ZnCdO$_{2}$ in #187 by r²SCAN (remark: doubtful: the cell and its end members may not have kept one structure) => mixing enthalpy with respect to P63/mmc CdO and P63/mmc ZnO 126.6 meV per atom